{"compound": "GeH4 on the bare cobalt (0001) surface", "system": "coverage 1.19 per nm², reacted: split into GeH (on Co) and 3 × H (on Co), 3 Ge-H bonds opened", "method": "rev-vdW-DF2", "remark": "the same calculation in r2SCAN+rVV10 missed its lab check", "reactive adsorption energy from the gas (negative if exothermic) [eV]": -2.84}
{"compound": "CF3COOH adsorbed on amorphous HfO2 with 6.7 OH per nm²", "system": "coverage 0.84 per nm², reacted: split into C2O2F3 (on Hf) and H (on O), 1 O-H bond opened", "method": "rev-vdW-DF2//r2SCAN+rVV10", "remark": "not checked against measurements; one small patch, and a learned potential made the glass; other products may be lower", "reactive adsorption energy from the gas (negative if exothermic) [eV]": -1.55}
{"compound": "AlMe3 on the 2×1-reconstructed Si(100) surface, Cl-terminated with one Cl on each dimer atom", "system": "coverage 0.85 per nm², reacted: split into AlC2H6Cl (with Cl from the surface, unbound) and CH3 (on Si), 1 Al-C bond opened", "method": "HSE06-D3//r2SCAN+rVV10", "remark": "not checked against measurements; counts from the monomer, though the vapour can be largely dimers; other products may be lower", "reactive adsorption energy from the gas (negative if exothermic) [eV]": -1.46}
{"compound": "bis(N,N'-diisopropylacetamidinato)manganese adsorbed on α-cristobalite SiO2(101) with 4.9 single silanols per nm²", "system": "coverage 0.61 per nm², reacted: MnC16H36N4 (with H2 from the surface, on O), 2 Mn-N bonds opened", "method": "HSE06-D3//r2SCAN+rVV10", "remark": "the same calculation in r2SCAN+rVV10 missed its lab check; other products may be lower", "reactive adsorption energy from the gas (negative if exothermic) [eV]": -3.42}